Simulation summary

| formula | space group | case | functional | remark | isotropic ²⁷Al hyperfine coupling a [MHz] | axial ²⁷Al hyperfine coupling b (A∥ = a + 2b) [MHz] |
|---|---|---|---|---|---|---|
| α-Al2O3 | - | substitutional P impurity at the Al site, charge +1, spin 1/2, about C3 symmetry, nucleus: Al with 6 O at 1.83 to 1.97 Å, 3.67 Å from the atom with the most spin, mean of 3 alike | PBEsol on HSE06 geometries | this charge is never the stable one; the isotropic part lacks core polarization | 7.19 | 0.93 |
| wurtzite AlN | P63mc | vacancy of Al next to a vacancy of N, charge -1, spin 1/2, about Cs symmetry, nucleus: Al with 4 N at 1.85 to 1.91 Å, 3.03 Å from the atom with the most spin, mean of 2 alike | DD-PBE0 on HSE06 geometries | the isotropic part lacks core polarization | 11.2 | 0.94 |